Computed values

CH$_{3}$F on clean monoclinic HfO$_{2}$($\bar{1}$11), adsorbed as the whole molecule, 0.76 per square nanometre; ωB97M-V//r²SCAN+rVV10 (remark: not checked against measurements); adsorption energy (negative if bound): -0.81 eV